First-principles data

Calculations on gadolinium-doped GaN, hexagonal BN-like polymorph with planarity enforced, 33.3% cation-site doping (clamped to the wurtzite phase's (0001) plane at -1% biaxial strain, one quasi-random Ga32Gd16N48 cell) with HSE06 on r2SCAN+rVV10 geometries (remark: this method missed its lab check; 4f levels left out) yield a calculated band gap (counting any defect levels) of 2.4 eV. Calculations on a 5-layer stack of MoSe2 in AbA BcB CaC AbA CaC stacking (sites lettered from the bottom, anions in capitals) with rev-vdW-DF2 with spin-orbit coupling (remark: not checked against measurements) yield a calculated band gap of 0.9 eV. Calculations on FE-phase ZrO2 (Pca21) with [Al] = 6.25% of cation sites, compensating [V_O] = 1.56% of O sites and the dopants filling consecutive cation c-planes one by one (stress-free, Zr30Al2O63 cell) with HSE06 on r2SCAN+rVV10 geometries (remark: not checked against measurements) yield a calculated band gap (counting any defect levels) of 5.5 eV. With HSE06 on r2SCAN+rVV10 geometries, we obtain for a NaCl-type MgO–ZnO superlattice with (001) orientation (3 and 1 cation planes in turn, stress-free, space group P4/mmm) (remark: not checked against measurements) a calculated band gap of 4.6 eV. With r2SCAN+rVV10, we obtain for wurtzite GaN with Li on 16.7% of the cation sites and Ta on 16.7% of the cation sites (stress-free, one quasi-random Ga32Li8Ta8N48 cell) (remark: the same calculation in HSE06 missed its lab check) a calculated band gap (counting any defect levels) of 0.7 eV. Calculations on Hf0.5Zr0.5O2:Sc,P (9.38 and 9.38 cat%, respectively) in the monoclinic P21/c phase (stress-free, one quasi-random Hf13Zr13Sc3P3O64 cell) with HSE06 on r2SCAN+rVV10 geometries (remark: not checked against measurements) yield a calculated band gap (counting any defect levels) of 5.1 eV. Calculations on monoclinic (P21/c) Hf0.5Zr0.5O2 with Ge on 3.12% of the cation sites and Ce on 3.12% of the cation sites (stress-free, one quasi-random Hf15Zr15GeCeO64 cell) with HSE06 on r2SCAN+rVV10 geometries (remark: not checked against measurements) yield a calculated band gap (counting any defect levels) of 4.1 eV. Calculations on a parallel bilayer of GaSe-type AlS on GaS in AbbA CaaC stacking (sites lettered from the bottom, anions in capitals, strained to a common lattice) with HSE06 on r2SCAN+rVV10 geometries (remark: not checked against measurements) yield a calculated band gap of 2.6 eV. With r2SCAN+rVV10, we obtain for rutile TiO2 codoped with 4 Zn_Ti and 8 Ta_Ti per 12 f.u. (lowest arrangement found, stress-free, space group P42/mnm) (remark: not checked against measurements) a calculated band gap of 3.4 eV.